Simulation summary

Within r²SCAN, a (100) slab of tetragonal Tb₂InGe₂ (P4/mbm, tetragonal) is found to have a surface energy σ of 0.9 J/m^2.
tetragonal LiYVWO₆ (P4₂/n, tetragonal) was studied in r2SCAN+U, where its maximum local moment m_max equals 1.48 μB, its net magnetization equals 0.00 T and its energy change from FM to the most stable non-FM ordering equals -9 meV per magnetic atom.
Within r²SCAN, Zn3P2 (I-42d) is found to have a density ρ of 4.74 g/cm³ and a cohesive energy E_c of 2.45 eV per atom. Experimentally, Zn3P2 (P42/nmc) has a density of 4.55 g/cm³ (288 to 298 K).
Within r²SCAN, Mo2I (P-3m1) is found to have an rms Fermi velocity of 6.30 10⁵ m/s.